formula & space group & method & near-Fermi-level density of states (DOS, window half-width ≈ 0.2 eV) [states/eV per atom] & average Fermi velocity [10⁵ m/s] \\
\hline
TiNbC$_2$ & P4/mmm, tetragonal & r²SCAN & 0.305 & 6.600 \\